Q: What does HSE06 give for ordered InAl0.5Ga0.5O3 (R3) (remark: doubtful: it includes the strain energy of another functional's geometry)?
A: The energy of mixing from InAlO3 and InGaO3 in the R3 structure is 10.44 meV/atom.